{"formula": "InMnNO", "sg": "Pmc21", "case": "at the lattice parameters of MgInNO", "xc": "PBEsol+DMFT", "largest lasting moment of a d shell in the paramagnet [μB]": 4.736, "largest instantaneous moment of a d shell [μB]": 4.764}
{"formula": "Ga4NAs2Sb", "sg": "I-42m", "xc": "r2SCAN", "formation energy [eV/atom]": -0.30}
{"formula": "Se6Sn2Ti", "sg": "C2/m", "case": "(001) plane strained biaxially by -3%", "xc": "HSE06", "remark": "doubtful", "calculated band gap [eV]": 0.25}
{"formula": "PtV2", "sg": "Fmmm", "case": "at the lattice parameters of V2Ni", "xc": "PBEsol", "lowest optical phonon at the zone centre (negative if imaginary) [cm⁻¹]": 101.6}
{"formula": "As4Pb2SiSn", "sg": "I-4", "case": "at the lattice parameters of Cd2SnSiAs4", "xc": "PET-OMAD-S (machine-learned potential)", "remark": "without LO-TO splitting", "highest zone-center phonon frequency [cm-1]": 406}
{"formula": "SrFeOsO6", "sg": "P312", "xc": "r2SCAN", "remark": "doubtful", "mean distance from Fe to its 6 nearest neighbours [Å]": 1.860}
{"formula": "TiAuZn", "sg": "P63/mmc", "xc": "PBEsol+SOC", "remark": "doubtful: it includes the strain energy of another functional's geometry", "formation energy [eV/atom]": -0.37}
{"formula": "β1-AlCu3", "sg": "Fm-3m", "case": "(111) plane strained biaxially by +2%", "xc": "LDA", "remark": "without LO-TO splitting", "highest zone-center phonon frequency [cm-1]": 332}
{"formula": "fluorite-type Br2Sr", "xc": "optB88-vdW", "lowest optical phonon at the zone centre (negative if imaginary) [cm⁻¹]": 111.3}
{"formula": "PdAuIn2", "sg": "P-3m1", "xc": "r2SCAN-L", "volume [Å³/atom]": 21.9}
{"formula": "Hf2ZrSe4Te2", "sg": "P3m1", "case": "at 1 GPa", "xc": "LAK", "density of states within about 0.2 eV of the Fermi level [states/eV per atom]": 0.143}
{"formula": "LaYTl2Te3S", "sg": "Pm", "xc": "PET-MAD-S 1.6 (machine-learned potential)", "formation energy [eV/atom]": -1.42}
{"formula": "Zr2CO", "sg": "R-3m", "case": "+1% uniaxial strain along [0001]", "xc": "r2SCAN+SOC", "volume [Å³/atom]": 12.7}
{"formula": "Si4Sr3Y", "sg": "Cm", "xc": "r2SCAN", "density [g/cm³]": 3.706, "mean distance to the nearest neighbour [Å]": 2.800, "lattice constant a [Å]": 9.262, "lattice constant b [Å]": 7.959, "lattice constant c [Å]": 6.097, "β of the conventional cell [°]": 112.3}
{"formula": "Cs2AgBiCl6 double perovskite", "sg": "Fm-3m", "case": "-1.6% biaxial strain in the (001) plane", "xc": "MACE-MPA-0 (machine-learned potential)", "energy relative to the unstrained cell [meV/atom]": 1.786, "mean in-plane stress, positive in tension [GPa]": -0.585}
{"formula": "Ba2CaMoO6", "sg": "C2/m", "xc": "optB86b-vdW", "remark": "doubtful: it includes the strain energy of another functional's geometry", "formation energy [eV/atom]": -2.98}
{"formula": "PbGe3", "sg": "C2/m", "xc": "r2SCAN", "density [g/cm³]": 6.497, "mean distance to the nearest neighbour [Å]": 2.532, "lattice constant a [Å]": 14.12, "lattice constant b [Å]": 4.237, "lattice constant c [Å]": 7.366, "β of the conventional cell [°]": 99.47}
{"formula": "Cd2InN4P", "sg": "Pmn21", "xc": "r2SCAN", "volume [Å³/atom]": 13.4}
{"formula": "Zn5S2Se3", "sg": "Imm2", "xc": "r2SCAN", "volume [Å³/atom]": 21.4}
{"formula": "I3Mo", "sg": "C2/m", "xc": "rev-vdW-DF2", "net magnetic moment [μB/atom]": 0.00}
{"formula": "Ba2CrO6Sb", "sg": "Fm-3m", "case": "(111) plane strained biaxially by +1.5%", "xc": "PBEsol+U", "calculated band gap [eV]": 1.05}
{"formula": "BaCdOPo", "sg": "P63mc", "case": "+0.75% biaxial strain in the (10-10) plane", "xc": "r2SCAN", "remark": "doubtful", "mean electronic relative permittivity": 6.431, "long-wavelength refractive index (mean over directions)": 2.536}
{"formula": "PRuSr", "sg": "P4/nmm", "xc": "PBEsol", "elastic constant C33 [GPa]": 35.76, "elastic constant C44 [GPa]": 16.77, "Drude plasma energy (mean over directions) [eV]": 2.790, "Drude plasma energy (in the basal plane) [eV]": 2.941, "Drude plasma energy (along c) [eV]": 2.460, "resistivity times mean free path, ρλ (mean over directions) [10⁻¹⁶ Ω m²]": 21.58}
{"formula": "AsBiPSbSc4", "sg": "P2/m", "xc": "WC", "calculated band gap [eV]": 0.00}
{"formula": "HfO8Si2Zr", "sg": "I-4", "case": "(001) plane strained biaxially by +2.4%", "xc": "optPBE-vdW", "volume [Å³/atom]": 10.3}
{"formula": "AlGaIn2P2Sb2", "sg": "Pm", "xc": "TM", "remark": "doubtful: the gap is so narrow that the bands may be inverted", "hole mass (harmonic mean over directions) [m_e]": 0.122}
{"formula": "AlInLi2S2Se2", "sg": "C2", "xc": "MACE-MPA-0 (machine-learned potential)", "transverse speed of sound in a polycrystal [km/s]": 2.357, "elastic Debye temperature [K]": 273.1}
{"formula": "As2CdHgP2Sr4", "sg": "Pm", "xc": "r2SCAN", "calculated smallest direct gap [eV]": 0.457}
{"formula": "alpha′-Ag3In", "sg": "Pm-3m", "case": "uniaxial strain ∥ [111]: -0.5%", "xc": "HISS", "remark": "doubtful: the k-mesh, or the interpolation on it, may be too coarse", "lowest optical phonon at the zone centre (negative if imaginary) [cm⁻¹]": 95.44}
{"formula": "AsTi", "sg": "P-6m2", "case": "(0001) plane strained biaxially by -3%", "xc": "AM05", "density of states within about 0.2 eV of the Fermi level [states/eV per atom]": 1.158, "mean Fermi velocity [10⁵ m/s]": 2.350, "spin polarisation near the Fermi level [%]": -19.98, "largest spin moment on one atom [μB]": 0.351, "energy relative to the unstrained cell [meV/atom]": 13.95, "mean in-plane stress, positive in tension [GPa]": -4.007}
{"formula": "MgSiO3 post-perovskite", "sg": "Cmcm", "case": "+1% uniaxial strain along [010]", "expt.": "unstrained MgSiO3 (enstatite, Pbca): band gap = 8.8 eV (300 K, normal-incidence specular reflectance)", "xc": "HSE06", "calculated smallest direct gap [eV]": 6.926}
{"formula": "Co2FeGe", "sg": "P4/mmm", "xc": "MACE-MPA-0 (machine-learned potential)", "remark": "doubtful: the cell and its end members may not have kept one structure", "energy of mixing from Fe3Ge and Co3Ge in the Pm-3m structure [meV/atom]": -57.86}